Computed values

- Sn on Ga's site near the interface of amorphous HfO2 on amorphous InGa3Zn2O8, 0.4 Å into the amorphous InGa3Zn2O8 from interface 2, at a site bonded to 4 O: TASK (remark: one site in one model; a metastable level in HSE06; the glass itself may hold the carrier; not converged with the cell's size; the same calculation in HSE06 missed its lab check) thermodynamic charge-state transition energy (0/-1) measured from the valence band top of amorphous InGa₃Zn₂O₈ 2.39 eV